First-principles data

SevenNet-0 (machine-learned potential) gives ordered ScIr2Sn0.5Ge0.5 (P4/nmm, tetragonal) (SL with (m, n) = (2, 2)) a V/N of 16 Å³ per atom.

r2SCAN+rVV10 predicts that SbRh3 (Pm-3m, cubic) (remark: doubtful: the average over energy may be far from the value at the Fermi level itself, and can even change the other way) has a density of states N(E) averaged over approximately EF ± 0.4 eV of 0.641 states/eV per atom.

DFT (r2SCAN) gives ordered Mg0.5Cd0.5GeP2 (R3m, rhombohedral) (SL with (m, n) = (2, 2)) a V/N of 23 Å³ per atom.

hybrid DFT (HSE06) gives ordered AgZnIn0.5Ga0.5 (Pm, monoclinic) a density of states N(E) averaged over approximately EF ± 0.4 eV of 0.246 states/eV per atom.